crystal	symmetry	system	functional	result
NbMoN2(11-20) slab	P-6m2	8.7 Å film	GGA-PBEsol	mean distance to the nearest neighbour 2.100 Å; distance between the film's outermost nuclei 7.135 Å; shortest distance between two atoms 2.004 Å
Cu	-	(110) film, about 10 Å thick, with Ni for the outermost Cu	GGA-PBEsol	mean distance to the nearest neighbour 2.427 Å; height between the outermost atoms 8.539 Å; distance from a replaced site to the nearest atom of the rest of the film 2.385 Å